Simulation summary

With PBEsol, we obtain for monoclinic Al3Ga2BAs6 [#8] (+2.4% biaxial strain in the (010) plane, other dimensions held) a theoretical smallest direct gap of 0.335 eV.
Calculations on monoclinic Al2B4As3PSb2 [#8] (+1.5% uniaxial strain along [010]) with SCAN+rVV10 yield a theoretical smallest direct gap of 0.665 eV.
Calculations on trigonal BAl2P2As [#156] with HSE12s yield a theoretical smallest direct gap of 1.740 eV and a hole mass (harmonic mean over directions) of 0.338 m_e.
Calculations on cubic InCuC4N4 [#215] with HSE06 yield a theoretical smallest direct gap of 4.709 eV.
With SCAN0, we obtain for triclinic Pb3MgTeS2Se [#1] a theoretical smallest direct gap of 2.471 eV.
With evGW@r²SCAN, we obtain for cubic PbCs2F6 [#225] (on the lattice of Cs2SnF6) a theoretical smallest direct gap of 8.605 eV.
With rVV10, we obtain for triclinic C4H8N3O4As [#1] a theoretical smallest direct gap of 3.390 eV.
Calculations on 15R-ZnS [#160] (+1.5% shear strain between [1-100] and [11-20]) with HSE06 yield a theoretical smallest direct gap of 3.414 eV. As measured, unstrained ZnS (β, zincblende, F-43m) has a band gap of 3.84 eV.